DFT results

Within mTASK, NaTlFe₂Se₄ (C2, #5) (at the lattice parameters of NaTlFe₂S₄) is found to have a largest atomic spin magnetic moment of 3.252 Bohr magnetons.
Within HSE06, EuOH (R-3m) (-3% biaxial strain in the (0001) plane) is found to have a largest atomic spin magnetic moment of 5.930 Bohr magnetons.
PtNi₃O₆ (R3, #146) (+2% (0001) biaxial strain) was studied in PBEsol, where its largest atomic spin magnetic moment equals 1.263 Bohr magnetons, its E_strained − E_unstrained equals 7.482 meV atom⁻¹ and its average in-plane stress (tensile positive) equals 6.285 GPa.
CuCdHgAs₂O₈ (P1, #1) was studied in r2SCAN+D3(BJ), where its largest atomic spin magnetic moment equals 0.691 Bohr magnetons.